Simulation summary

Within r2SCAN+rVV10, Sr3Ta4O12 (Im-3) is found to have a formation energy per atom of -3.3 eV/atom.
Rb2CdGeSe4 (Fddd) was studied in r²SCAN, where its formation energy per atom equals -0.9 eV/atom.
Sr2GaMoO6 (I4/m) was studied in r2SCAN+U, where its formation energy per atom equals -2.7 eV/atom.
pyrochlore lutetium stannate was studied in HSEsol, where its formation energy per atom equals -2.7 eV/atom.
ZnGaPS (P3m1) was studied in r²SCAN, where its formation energy per atom equals -0.7 eV/atom.
NaScSnO4 (Pmc21) was studied in r2SCAN+rVV10, where its formation energy per atom equals -2.7 eV/atom.
Cu7Mn11O24 (P1) was studied in r²SCAN, where its formation energy per atom equals -1.7 eV/atom.
Ag8Cd16Al7SbS32 (I-42m) was studied in HSEsol, where its formation energy per atom equals -0.8 eV/atom.